DFT results

Task: estimate the r²SCAN result for cubic AsILi6O5 [F-43m].
Answer: mean electron mass 0.54 electron masses

Q: What does r²SCAN give for triclinic MgTiO3 (magnesium titanium trioxide) [P-1]?
A: The mean electron mass is 3.80 electron masses.

Q: What does r2SCAN+rVV10 give for rhombohedral K3Se8Tb3Th [R-3m]?
A: The mean electron mass is 0.72 electron masses.

Task: estimate the r2SCAN+rVV10 result for tetragonal BiCa4ITe2 [I4/mmm].
Answer: mean electron mass 0.36 electron masses

Q: What does r²SCAN give for zircon-type O8PbThV2 [I-4m2]?
A: The mean electron mass is 1.60 electron masses.

Q: What does r2SCAN+rVV10 give for orthorhombic FrRbSb3 [Fmmm]?
A: The mean electron mass is 0.57 electron masses.

Q: What does r2SCAN+rVV10 give for monoclinic F5H9N3Ta [P2_1/c]?
A: The mean electron mass is 14.00 electron masses.

Task: estimate the HSE06 + SOC result for T′-La2PdO4 [I4/mmm].
Answer: mean electron mass 0.25 electron masses

Q: What does r2SCAN+rVV10 give for orthorhombic CsNpS5Sc [Cmcm]?
A: The mean electron mass is 9.50 electron masses.

Q: What does r2SCAN+U give for tetragonal BaFeGdNiO5 [P4mm]?
A: The mean electron mass is 1.00 electron masses.

Task: estimate the r2SCAN+rVV10 result for cubic AgCl6Fr2Sb [Fm-3m].
Answer: mean electron mass 0.37 electron masses

Q: What does r²SCAN give for monoclinic Cd2MnS3 [Cm]?
A: The mean electron mass is 0.25 electron masses.

Task: estimate the r2SCAN+U result for Sr14Fe14O39 [P1].
Answer: mean electron mass 5.10 electron masses

Task: estimate the r²SCAN result for trigonal Br2Ca6HN3 [P-3m1].
Answer: mean electron mass 1.30 electron masses

Task: estimate the r2SCAN+rVV10 result for K5HBr4 [I4/mmm].
Answer: mean electron mass 0.45 electron masses

Q: What does r2SCAN+U give for cubic F6MnPu [Fm-3m]?
A: The mean electron mass is 4.80 electron masses.

Q: What does r²SCAN give for triclinic ClF6HK2 [P-1]?
A: The mean electron mass is 15.00 electron masses.

Task: estimate the r2SCAN+U result for Lu2NiGeO6 [R-3].
Answer: mean electron mass 4.00 electron masses

Q: What does r2SCAN+rVV10 give for triclinic Cl5Hg7InS6 [P-1]?
A: The mean electron mass is 0.36 electron masses.

Q: What does r²SCAN give for monoclinic Ca5MgS6 [C2/m]?
A: The mean electron mass is 0.44 electron masses.

Task: estimate the r²SCAN result for monoclinic CmTaO4 [P2/c].
Answer: mean electron mass 2.70 electron masses

Q: What does r2SCAN+rVV10 give for monoclinic C7H6N2S2 [P2_1/c]?
A: The mean electron mass is 2.80 electron masses.

Q: What does r²SCAN give for BaPt(AsO4)2 [P-3]?
A: The mean electron mass is 3.50 electron masses.

Task: estimate the r2SCAN+rVV10 result for AuAlS2 [Pccm].
Answer: mean electron mass 0.39 electron masses

Task: estimate the r2SCAN+rVV10 result for monoclinic Br4EuSr [P2/m].
Answer: mean electron mass 0.56 electron masses

Task: estimate the r2SCAN+U result for monoclinic F8MnPd2 [C2/c].
Answer: mean electron mass 3.10 electron masses

Task: estimate the r2SCAN+U+rVV10 result for monoclinic CCl2Co2O3 [P2_1/m].
Answer: mean electron mass 38.00 electron masses

Task: estimate the r²SCAN result for cubic GaIrMgTi [F-43m].
Answer: mean electron mass 1.60 electron masses

Task: estimate the r2SCAN+rVV10 result for tetragonal Cl4NaTl [I4_1/a].
Answer: mean electron mass 0.53 electron masses

Q: What does r²SCAN give for triclinic Mn3S4 [P-1]?
A: The mean electron mass is 0.59 electron masses.

Q: What does r2SCAN+rVV10 give for monoclinic C10H8CdCl2N2 [C2/c]?
A: The mean electron mass is 5.00 electron masses.

Q: What does r2SCAN+rVV10 give for triclinic C18H22CuN4O8 [P-1]?
A: The mean electron mass is 35.00 electron masses.